Relaxed structures from a DFT study of AlAs (F-43m); under a constant hydrostatic tension of 2 GPa, in tension along [111]

They can include metastable forms, forms that only their symmetry keeps from distorting, and reference structures, such as a clean host or a free molecule. Many lattices were held, and may come from another functional.

The crystal (AlAs), relaxed in r2SCAN with its tensile strain held at 1% and its other strains free, under a hydrostatic tension of 2 GPa:
{"group": "R3m", "cell": {"a": 4.044, "c": 10.021}, "sites": [["Al", "3a", 0, 0, 0.9995], ["As", "3a", 0, 0, 0.7505]]}

The crystal (AlAs), relaxed in r2SCAN with its tensile strain held at 2.5% and its other strains free, under a hydrostatic tension of 2 GPa:
{"group": "R3m", "cell": {"a": 4.034, "c": 10.17}, "sites": [["Al", "3a", 0, 0, 0.9989], ["As", "3a", 0, 0, 0.7511]]}

The crystal (AlAs), relaxed in r2SCAN with its tensile strain held at 5% and its other strains free, under a hydrostatic tension of 2 GPa:
{"group": "R3m", "cell": {"a": 4.021, "c": 10.418}, "sites": [["Al", "3a", 0, 0, 0.0019], ["As", "3a", 0, 0, 0.2481]]}

The crystal (AlAs), relaxed in r2SCAN with its tensile strain held at 7.5% and its other strains free, under a hydrostatic tension of 2 GPa:
{"group": "R3m", "cell": {"a": 4.01, "c": 10.666}, "sites": [["Al", "3a", 0, 0, 0.9978], ["As", "3a", 0, 0, 0.7522]]}

The crystal (AlAs), relaxed in r2SCAN with its tensile strain held at 10% and its other strains free, under a hydrostatic tension of 2 GPa:
{"group": "R3m", "cell": {"a": 4.002, "c": 10.914}, "sites": [["Al", "3a", 0, 0, 0.9979], ["As", "3a", 0, 0, 0.7521]]}

The crystal (AlAs), relaxed in r2SCAN with its tensile strain held at 12.5% and its other strains free, under a hydrostatic tension of 2 GPa:
{"group": "R3m", "cell": {"a": 3.998, "c": 11.162}, "sites": [["Al", "3a", 0, 0, 0.0015], ["As", "3a", 0, 0, 0.2485]]}

The crystal (AlAs), relaxed in r2SCAN with its tensile strain held at 17.5% and its other strains free, under a hydrostatic tension of 2 GPa:
{"group": "R3m", "cell": {"a": 3.997, "c": 11.658}, "sites": [["Al", "3a", 0, 0, 0.0014], ["As", "3a", 0, 0, 0.7486]]}

The crystal (AlAs), relaxed in r2SCAN with its tensile strain held at 15% and its other strains free, under a hydrostatic tension of 2 GPa:
{"group": "R3m", "cell": {"a": 3.996, "c": 11.41}, "sites": [["Al", "3a", 0, 0, 0.9997], ["As", "3a", 0, 0, 0.7503]]}

The crystal (AlAs), relaxed in PBEsol with its tensile strain held at 1% and its other strains free, under a hydrostatic tension of 2 GPa:
{"group": "R3m", "cell": {"a": 4.045, "c": 10.025}, "sites": [["Al", "3a", 0, 0, 0.9995], ["As", "3a", 0, 0, 0.7505]]}

The crystal (AlAs), relaxed in PBEsol with its tensile strain held at 2.5% and its other strains free, under a hydrostatic tension of 2 GPa:
{"group": "R3m", "cell": {"a": 4.035, "c": 10.174}, "sites": [["Al", "3a", 0, 0, 0.0012], ["As", "3a", 0, 0, 0.2488]]}

The crystal (AlAs), relaxed in PBEsol with its tensile strain held at 5% and its other strains free, under a hydrostatic tension of 2 GPa:
{"group": "R3m", "cell": {"a": 4.019, "c": 10.422}, "sites": [["Al", "3a", 0, 0, 0.998], ["As", "3a", 0, 0, 0.752]]}

The crystal (AlAs), relaxed in PBEsol with its tensile strain held at 7.5% and its other strains free, under a hydrostatic tension of 2 GPa:
{"group": "R3m", "cell": {"a": 4.008, "c": 10.67}, "sites": [["Al", "3a", 0, 0, 0.0025], ["As", "3a", 0, 0, 0.2475]]}

The crystal (AlAs), relaxed in PBEsol with its tensile strain held at 10% and its other strains free, under a hydrostatic tension of 2 GPa:
{"group": "R3m", "cell": {"a": 3.999, "c": 10.919}, "sites": [["Al", "3a", 0, 0, 0.9974], ["As", "3a", 0, 0, 0.7526]]}

The crystal (AlAs), relaxed in PBEsol with its tensile strain held at 12.5% and its other strains free, under a hydrostatic tension of 2 GPa:
{"group": "R3m", "cell": {"a": 3.993, "c": 11.167}, "sites": [["Al", "3a", 0, 0, 0.0022], ["As", "3a", 0, 0, 0.2478]]}

The crystal (AlAs), relaxed in PBEsol with its tensile strain held at 15% and its other strains free, under a hydrostatic tension of 2 GPa:
{"group": "R3m", "cell": {"a": 3.99, "c": 11.415}, "sites": [["Al", "3a", 0, 0, 0.9987], ["As", "3a", 0, 0, 0.7513]]}

The crystal (AlAs), relaxed in PBEsol with its tensile strain held at 17.5% and its other strains free, under a hydrostatic tension of 2 GPa:
{"group": "R3m", "cell": {"a": 3.99, "c": 11.663}, "sites": [["Al", "3a", 0, 0, 0.0002], ["As", "3a", 0, 0, 0.7498]]}

The crystal (AlAs), relaxed in PBEsol with its tensile strain held at 20% and its other strains free, under a hydrostatic tension of 2 GPa:
{"group": "R3m", "cell": {"a": 3.994, "c": 11.911}, "sites": [["Al", "3a", 0, 0, 0.0023], ["As", "3a", 0, 0, 0.7477]]}

The crystal (AlAs), relaxed in PBEsol with its tensile strain held at 16.2% and its other strains free, under a hydrostatic tension of 2 GPa:
{"group": "R3m", "cell": {"a": 3.99, "c": 11.534}, "sites": [["Al", "3a", 0, 0, 0.0006], ["As", "3a", 0, 0, 0.2494]]}

The crystal (AlAs), relaxed in RPBE with its tensile strain held at 1% and its other strains free, under a hydrostatic tension of 2 GPa:
{"group": "R3m", "cell": {"a": 4.118, "c": 10.207}, "sites": [["Al", "3a", 0, 0, 0.0005], ["As", "3a", 0, 0, 0.2495]]}

The crystal (AlAs), relaxed in RPBE with its tensile strain held at 2.5% and its other strains free, under a hydrostatic tension of 2 GPa:
{"group": "R3m", "cell": {"a": 4.111, "c": 10.358}, "sites": [["Al", "3a", 0, 0, 0.999], ["As", "3a", 0, 0, 0.751]]}

The crystal (AlAs), relaxed in RPBE with its tensile strain held at 5% and its other strains free, under a hydrostatic tension of 2 GPa:
{"group": "R3m", "cell": {"a": 4.099, "c": 10.611}, "sites": [["Al", "3a", 0, 0, 0.9984], ["As", "3a", 0, 0, 0.7516]]}

The crystal (AlAs), relaxed in RPBE with its tensile strain held at 7.5% and its other strains free, under a hydrostatic tension of 2 GPa:
{"group": "R3m", "cell": {"a": 4.089, "c": 10.864}, "sites": [["Al", "3a", 0, 0, 0.0018], ["As", "3a", 0, 0, 0.2482]]}

The crystal (AlAs), relaxed in RPBE with its tensile strain held at 10% and its other strains free, under a hydrostatic tension of 2 GPa:
{"group": "R3m", "cell": {"a": 4.083, "c": 11.116}, "sites": [["Al", "3a", 0, 0, 0.9985], ["As", "3a", 0, 0, 0.7515]]}

The crystal (AlAs), relaxed in RPBE with its tensile strain held at 12.5% and its other strains free, under a hydrostatic tension of 2 GPa:
{"group": "R3m", "cell": {"a": 4.08, "c": 11.369}, "sites": [["Al", "3a", 0, 0, 0.9992], ["As", "3a", 0, 0, 0.7508]]}

The crystal (AlAs), relaxed in RPBE with its tensile strain held at 17.5% and its other strains free, under a hydrostatic tension of 2 GPa:
{"group": "R3m", "cell": {"a": 4.08, "c": 11.874}, "sites": [["Al", "3a", 0, 0, 0.0025], ["As", "3a", 0, 0, 0.7475]]}

The crystal (AlAs), relaxed in RPBE with its tensile strain held at 16.25% and its other strains free, under a hydrostatic tension of 2 GPa:
{"group": "R3m", "cell": {"a": 4.079, "c": 11.748}, "sites": [["Al", "3a", 0, 0, 0.9986], ["As", "3a", 0, 0, 0.2514]]}

The crystal (AlAs), relaxed in RPBE with its tensile strain held at 15% and its other strains free, under a hydrostatic tension of 2 GPa:
{"group": "R3m", "cell": {"a": 4.078, "c": 11.621}, "sites": [["Al", "3a", 0, 0, 0.9994], ["As", "3a", 0, 0, 0.2506]]}
